Calculated properties

| Compound | Method | Remark | Energy of substitutional Zr relative to the lowest-energy Zr configuration there [eV] | Relative energy of the substitutional Zr–vacancy pair on Rh sites, referenced to the most stable Zr state there [eV] |
|---|---|---|---|---|
| diffusive transport of zirconium in the bulk of rhodium | RPBE | the same calculation in r2SCAN missed its lab check | 0.00 | 1.56 |